Within hybrid DFT (HSE06), a Se-for-Bi substitution (Se_Bi) in Hf2Ni2GaBi (Fdd2, orthorhombic) (1 in 4) (remark: doubtful: it includes the strain energy of another functional's geometry) is found to have a ΔE_sub of -0.44 eV.

Within hybrid DFT (HSE06), a Pd-for-Si substitution (Pd_Si) in hexagonal WSi2 (1 in 18) is found to have a calculated energy gap between occupied and unoccupied states of 0.000 eV.